DFT results

orthorhombic Ag2BaSnS4 (010)/trigonal CaMg2As2 (10-11) heterojunction by r2SCAN+rVV10 with HSE06 band edges -> valence offset (film less substrate) -1.26 eV, conduction offset (film less substrate) -1.78 eV
P2/c InNbO4(11-1) on Pnnm CaBr2(100) by r2SCAN+rVV10 with HSE06 band edges -> valence offset (film less substrate) -1.20 eV, conduction offset (film less substrate) -2.21 eV
tetragonal Ca4Sb2O (001)/orthorhombic CaCl2 (010) heterojunction by r2SCAN+rVV10 with HSE06 band edges -> valence offset (film less substrate) 4.09 eV, conduction offset (film less substrate) -1.59 eV
P212121 BaSiO3(001) on P-3m1 CaMg2Bi2(0001), fit 2 by r2SCAN+rVV10 with HSE06 band edges -> valence offset (film less substrate) -5.06 eV, conduction offset (film less substrate) 0.829 eV
tetragonal Ba4As2O (001)/rhombohedral Sb2Te3 (0001) heterojunction by r2SCAN+rVV10 with HSE06 band edges -> valence offset (film less substrate) 0.0638 eV, conduction offset (film less substrate) 0.985 eV
SiO2 (101) (P41212)/rhombohedral MgTiO3 (0001) heterojunction by r2SCAN+rVV10 with HSE06 band edges -> valence offset (film less substrate) -3.47 eV, conduction offset (film less substrate) -1.18 eV
P-4m2 AlInP2(100) [zincblende (110)] on C2/c Nb2O5(100) by r2SCAN+rVV10 with HSE06 band edges -> valence offset (film less substrate) 2.74 eV, conduction offset (film less substrate) 0.820 eV
orthorhombic Sb2S3 (100)/trigonal HfSe2 (0001) heterojunction by r2SCAN+rVV10 with HSE06 band edges -> valence offset (film less substrate) 0.0646 eV, conduction offset (film less substrate) 0.851 eV
Cmc21 Cs2Se3(110) on R-3m RbTmS2(0001) by r2SCAN+rVV10 with HSE06 band edges (remark: 4f levels left out) -> valence offset (film less substrate) -0.148 eV, conduction offset (film less substrate) -1.69 eV
rhombohedral Sb2Te3 (0001)/hexagonal CaP (10-10) heterojunction by r2SCAN+rVV10 with HSE06 band edges -> valence offset (film less substrate) -0.208 eV, conduction offset (film less substrate) -1.02 eV
F-43m ZnTe(110) on P-43m Cu3TaS4(110) by r2SCAN+rVV10 with HSE06 band edges -> valence offset (film less substrate) 0.657 eV, conduction offset (film less substrate) -0.156 eV
tetragonal ZnSiAs2 (110)/cubic Gd2O3 (110) heterojunction by r2SCAN+rVV10 with HSE06 band edges (remark: 4f levels left out) -> valence offset (film less substrate) 3.33 eV, conduction offset (film less substrate) -0.366 eV